DFT results

| compound | space group | system | theory | average DOS within approximately ±0.2 eV of the Fermi level [states/eV per atom] |
|---|---|---|---|---|
| B2 AlNi | - | (110) face, 18.4 Å thick layer | PBE | 0.470 |
| orthorhombic WZrHfN₃ | Imm2 | (010) face, 8.9 Å thick layer | PBE | 0.384 |
| NiAs₂ | - | (111) slab, around 10 angstroms thick, outermost arsenic swapped out for bismuth | revPBE | 0.654 |
| orthorhombic MoTiSi₄ | F222 | (110) face, 6.1 Å thick layer | PBE | 0.619 |